Simulation summary

## copper indium sulfide (CuInS₂) in #62, (100) slab, 12.8 Å thick
HSE03+SOC results
ionization energy: 6.33 eV
measured: CuInS2 (I-42d): ionisation energy 5.05 eV

## Hg2Zn3Se3Te2 in Cm, (010) surface, 8.5 Å film
r2SCAN+D3(BJ)-ATM results
remark: doubtful: it includes the strain energy of another functional's geometry
surface energy: 0.34 J/m²

## L12 MnPd3 in Pm-3m, neutral Mn vacancy, 32-atom cell, Mn-rich
DFT-PBEsol results
formation energy: 2.21 eV

## Mn₃Pt(311) in #221, 6.5 Å thick
DFT-PBEsol results
remark: doubtful
mean distance to the nearest neighbour: 2.497 Å
distance between the film's outermost nuclei: 5.870 Å
shortest distance between two atoms: 2.461 Å

## Mg₄Pt₄ZnIn₃ in #215
DFT (r2SCAN) results
formation energy: -0.64 eV per atom

## pyrite-type SiN₂, Cr_Si, sublattice concentration 1/16
DFT (LDA) results
net spin moment of the cell: 2 μB
largest spin moment on one atom: 2.000 μB

## Y₅Te(110) in #123, 8.0 Å thick
hybrid DFT (HSE06) results
computed band gap: 0.00 eV

## LaPt in Fm-3m, (110) surface, 12.6 Å film
DFT (r2SCAN) results
density of states within about 0.2 eV of the Fermi level: 0.551 states/eV per atom

## LaYRuPd in #216
MACE-MPA-0 (machine-learned potential) results
shear modulus (Hill average): 20.31 GPa
Young's modulus (Hill average): 56.34 GPa
elastic constant C11: 120.8 GPa
elastic constant C12: 64.09 GPa
elastic constant C44: 16.22 GPa
Poisson's ratio (Hill average): 0.387

## HfPo(001) in #225, 8.9 Å thick
DFT (r2SCAN) results
surface energy: 0.23 J/m²

## TiNbCAs in #164, N_C (next to 6 Nb), sublattice concentration 1/8
DFT (r2SCAN) results
lattice constant a: 3.278 Å
lattice constant c: 11.86 Å
mean distance from the doped site to its 6 nearest neighbours: 2.217 Å
change in volume per atom: -0.208 %

## Y₄Zn₃Sn(10-10) in #166, 4.4 Å thick
HSEsol results
density of states within about 0.2 eV of the Fermi level: 0.671 states/eV per atom

## FeSeO4 in Pmn21
HISS results
remark: not the ground state; doubtful
computed widest gap near the Fermi level: 4.422 eV

## CdHgO2 in R-3m, (11-20) surface, 3.5 Å film
SOGGA results
electron affinity: 4.32 eV

## MgHg2SSe2 in Cmc21, (010) surface, 10.9 Å film
HSE12 results
computed smallest direct gap: 2.091 eV

## Y₄PtAu₃ in #25, V_Pt⁰, 32-atom supercell, elemental reference states
GAM results
remark: doubtful: it includes the strain energy of another functional's geometry
formation energy: 2.61 eV